First-principles data

At the r2SCAN+SOC level, Ba4P2O (Cmce) (remark: The undoped crystal's own electrons and holes change the coefficient by 10 μV/K or more up to 10¹⁸ per cm³ at 900 K, and the second set's often at heavier doping and lower temperature too. Those values hang on the gap, and on giving electrons and holes the same relaxation time. r2SCAN usually makes a gap too narrow. HSE06 gives these bands a gap of 1.58 eV) shows an intrinsic Seebeck coefficient along the a axis at 600 K of -684 μV K⁻¹, an intrinsic Seebeck coefficient along the b axis at 900 K of -42 μV K⁻¹ and an intrinsic Seebeck coefficient along the c axis at 600 K of -588 μV K⁻¹.